We ran r2SCAN+rVV10 on the band of the symmetric C-H stretch of CH3 bonded to N (3 modes per cell) at the reacting site before the step N-Hf(NH2)(NMe2)2* + NH3 → N-Hf(NH2)2(NMe2)* + HNMe2 (earlier: Hf(NMe2)4 binds at N-H and loses NMe2 as HNMe2, then NH3 replaces the grafted group's NMe2 with NH2, releasing HNMe2) on β-Si3N4(0001) with surface densities of 6.0 nm⁻² for NH2 and 6.0 nm⁻² for NH (1.5 nm² cell) (remark: such values missed their lab check in r2SCAN+rVV10) and found that its harmonic vibrational frequency of the band's lowest mode is 2898 cm⁻¹ and its harmonic frequency ω of the band's highest-frequency mode is 2920 cm⁻¹.

We ran rev-vdW-DF2 on an ordered monolayer of the amine C8H19N (R-NH2 → RNH2*, R = octyl) on uncoated rutile-phase SnO2(110) (3.11 molecules per nm², 2 per cell) (remark: this kind of calculation missed its lab check; sensitive to the slab's thickness; such changes were mostly too negative) and found that its Φ_coated − Φ_uncoated (step in E_vac at zero band bending) is -2.45 eV.

We ran RPBE on Ni3Al (space group Pm-3m) (L12 structure, in tension along [100], other stresses relaxed) (remark: past the first instability in PBEsol) and found that its Cauchy stress at 27.5% tensile strain is 31.0 GPa, its Cauchy stress at 30% tensile strain is 32.0 GPa, its Cauchy stress at 32.5% tensile strain is 32.5 GPa, its Cauchy stress at 35% tensile strain is 32.5 GPa, its Cauchy stress at 37.5% tensile strain is 32.0 GPa and its Cauchy stress at 40% tensile strain is 31.2 GPa.

When the Si2Cl6–ScSi(010) adsorption system (scandium/silicon surface termination, Miller indices in the c < a < b setting) is calculated with r2SCAN+rVV10//rev-vdW-DF2 (remark: the same calculation in rev-vdW-DF2 missed its lab check on binding energies; some starts fell apart, so it may be short-lived), the G_ads (harmonic), 10 Pa, 200 °C is -2.48 eV, the G_ads (harmonic), 10 Pa, 300 °C is -2.22 eV and the G_ads (harmonic), 10 Pa, 400 °C is -1.97 eV.